YBe13 (Fm-3c): theory against experiment

Density. In the lab it is 2.55 g/cm³ (X-ray density) and 2.56 g/cm³. Calculations give 2.59 g/cm³ with r2SCAN meta-GGA.